DFT results

compound, space group, case, observed, functional, remark, result
ordered Zr0.5Hf0.5PdSi2, "Pm, monoclinic", -, -, GGA-PBEsol, -, density 7.779 g/cm³; mean distance to the nearest neighbour 2.500 Å; lattice constant a 4.919 Å; lattice constant b 3.731 Å; lattice constant c 6.920 Å; β of the conventional cell 90.19 °
TlLuTe2, "P63/mmc, hexagonal", -, "TlLuTe2 (α-NaFeO2 type, R-3m): density 7.73 g/cm³ (X-ray density)", HSE06 hybrid DFT, -, density 7.737 g/cm³; mean distance to the nearest neighbour 3.158 Å; lattice constant a 4.368 Å; lattice constant c 16.48 Å; mean distance from the Tl site to its 6 nearest neighbours 3.487 Å
W4GaGeC2, "P-6m2, hexagonal", -, -, r2SCAN meta-GGA, -, density 14.03 g/cm³; mean distance to the nearest neighbour 2.273 Å; lattice constant a 3.122 Å; lattice constant c 12.64 Å; mean distance from the W site to its 3 nearest neighbours 2.130 Å
HfPdCuIn, "F-43m, cubic", -, -, r2SCAN meta-GGA, -, density 11.45 g/cm³; mean distance to the nearest neighbour 2.795 Å; lattice constant a 6.454 Å; mean distance from the Hf site to its 8 nearest neighbours 2.795 Å
LiMgLa2Ru2Si4, "C222, orthorhombic", -, -, r2SCAN meta-GGA, -, density 5.619 g/cm³; mean distance to the nearest neighbour 2.604 Å; lattice constant a 5.948 Å; lattice constant b 10.42 Å; lattice constant c 5.946 Å; mean distance from the Ru site to its 4 nearest neighbours 2.488 Å
ZrV2, "P6/mmm, hexagonal", -, ZrV2 (Fd-3m): density 6.4 g/cm³, GGA-PBEsol, -, density 6.576 g/cm³; mean distance to the nearest neighbour 2.658 Å; lattice constant a 4.541 Å; lattice constant c 2.730 Å; mean distance from the Zr site to its 14 nearest neighbours 2.924 Å
TiVS4, P-3m1, -, -, rVV10, -, density 3.365 g/cm³; mean distance to the nearest neighbour 2.413 Å; lattice constant a 3.363 Å; lattice constant c 11.44 Å; mean distance from the Ti site to its 6 nearest neighbours 2.427 Å
ordered TiPdCuGa0.5Al0.25In0.25, "I-42m, tetragonal", -, -, r2SCAN meta-GGA, -, density 8.195 g/cm³; mean distance to the nearest neighbour 2.616 Å; lattice constant a 6.181 Å; lattice constant c 12.23 Å; mean distance from the Ti site to its first shell of neighbours 2.781 Å
HfCrAu6, "P4/mmm, tetragonal", -, -, GGA-PBEsol, not the ground state, density 16.99 g/cm³; mean distance to the nearest neighbour 2.891 Å; lattice constant a 4.126 Å; lattice constant c 8.107 Å; mean distance from the Au site to its 12 nearest neighbours 2.901 Å
MoRu5CoAl5, "I-4m2, tetragonal", -, -, r2SCAN meta-GGA, -, density 8.309 g/cm³; mean distance to the nearest neighbour 2.566 Å; lattice constant a 4.213 Å; lattice constant c 17.91 Å; mean distance from the Mo site to its 8 nearest neighbours 2.602 Å
Gd4SnPTe2, Imma, C2/m order with 46% unlike pairs, -, GGA-PBEsol, -, density 7.767 g/cm³; mean distance to the nearest neighbour 2.953 Å; lattice constant a 8.487 Å; lattice constant b 8.610 Å; lattice constant c 12.10 Å
Cd5S2SeTe2, I4mm, -, -, r2SCAN meta-GGA, -, density 6.216 g/cm³; mean distance to the nearest neighbour 2.693 Å; lattice constant a 3.932 Å; lattice constant c 33.20 Å; mean distance from the Cd site to its first shell of neighbours 2.890 Å